HSE06 gives a sheet of SnGe3S2Se2 a theoretical lowest direct band-gap energy E<sub>dir</sub> of 1.852 eV.